NdNi4In (space group F-43m), keeping the NdNi4Cd lattice by DFT-PBEsol → maximum local spin moment 3.017 Bohr magnetons
Mg2YCu2 (space group I4/mmm) by DFT-HSE06 → enthalpy of formation -0.15 eV per atom
Hf3Al2B4 (space group R32), -1.6% uniaxial strain along [1-100] by DFT (LDA) → DOS near E_F (about ±0.2 eV) 0.124 states/eV per atom, strain-induced change in total energy 2.927 meV atom⁻¹, stress along the uniaxial loading direction (positive for tension) -4.921 GPa
FrK4Br5 (space group Immm), ε_[010] = +3.6%, uniaxial by r2SCAN+D3(BJ) → atomic volume 39.7 Å3/atom
LiHfPtGa (space group F-43m) by DFT (LDA) → atomic volume 14.6 Å3/atom
Mn2Ge (space group P63/mmc) by r2SCAN+rVV10 → magnetic moment per atom 2.12 μ_B/atom
Bi2VSbO8 (space group I-4) by vdW-DF2 → electron effective mass 1.37 m0
TiRh2Zn (space group Pmmm) by r2SCAN-L → DOS near E_F (about ±0.2 eV) 0.289 states/eV per atom, mean carrier speed at the Fermi energy 2.406 10⁵ m/s